Computed values

V_Bi× in GeBi₂Te₄ [R3̄m] (pure-element reservoirs, 28-atom supercell) was studied in DFT (PBEsol) (remark: doubtful: it includes the strain energy of another functional's geometry), where its energy of formation equals 2.4 eV.
Within r2SCAN meta-GGA, Ge_N (site 2 of 5) in Ga₆N₅P [P3m1] (1-in-15 replacement) is found to have a substitution energy of 3.9 eV.
Within DFT (PBEsol), V_N× in AlN [F4̄3m] (54-atom supercell) (remark: doubtful: the moment doesn't fit the electron count, so bands are partly filled on this k-mesh) is found to have a net spin magnetic moment per cell of 0.784 μ_B and a largest on-site spin moment of 0.009 μ_B.
A (110) film of IrCuAl2 (about 8 Å thick, with Ga for the outermost Al) was studied in DFT (PBE), where its WF equals 4.7 eV.
Cu₂BiSb [P6̄m2] (at a (0001) biaxial strain of -2%) was studied in WC, where its density of states N(E) averaged over approximately EF ± 0.4 eV equals 0.416 states/eV per atom.
NbV₂MoO₆ [R3] was studied in PBE+D2 (remark: doubtful: it includes the strain energy of another functional's geometry), where its mixing energy relative to V₃MoO₆ and Nb₃MoO₆ in the R3 structure equals 3.750 meV per atom.
Ta₃Ga₂ [P4/mbm] was studied in PET-MAD-S 1.6 (machine-learned potential), where its volume per atom equals 17 Å³/atom.
ordered PbHf₀.₂₅Zr₀.₂₅Ti₀.₅O₃ [I4mm] was studied in SevenNet-l3i5 (machine-learned potential), where its speed of sound (shear waves, polycrystal) equals 2.103 km s⁻¹ and its elastic-constant Debye temperature TD equals 290.1 K.
Within DFT-LDA, V_Hg× (site 8 of 8) in ordered HgS₀.₃₇₅Se₀.₃₇₅Te₀.₂₅ [P3m1] (pure-element reservoirs, 48-atom supercell) is found to have an energy of formation of 1.7 eV.
GeTiO₄ [Cmmm] was studied in DFT (PBE), where its cell length a equals 6.478 Å, its b-axis lattice constant equals 6.505 Å, its unit-cell parameter c equals 2.920 Å, its crystallographic density Dx equals 4.980 g/cm³, its average nearest-neighbour interatomic distance equals 1.930 Å and its minimum atomic pair distance r_min equals 1.915 Å.
MoNbAs2 [P-3m1] was studied in DFT (PBE), where its volume per atom equals 17 Å³/atom.
A thin (110)-oriented layer of Fe₃Ni₂ (~8 Å thick ({321} of the parent cubic lattice)) was studied in DFT (PBE), where its WF equals 4.4 eV.